Al5As3Sb2 (#8) was studied in PBE+D3(BJ) (remark: doubtful: it includes the strain energy of another functional's geometry), where its formation energy equals -0.26 eV per atom.